Calculated properties

Crystal & Symmetry & Theory & Remark & Mixing energy relative to CdGa$_{2}$Se$_{4}$ and CdAl$_{2}$Se$_{4}$ in the I-4 structure [meV/atom] \\
\hline
CdAlGaSe$_{4}$ & No. 5 & TPSS & doubtful: it includes the strain energy of another functional's geometry & 0.422 \\